{"compound": "Au₃Sb₂", "space_group": "No. 164", "method": "DFT (PBEsol)", "mean atomic volume [Å³ per atom]": 22.0}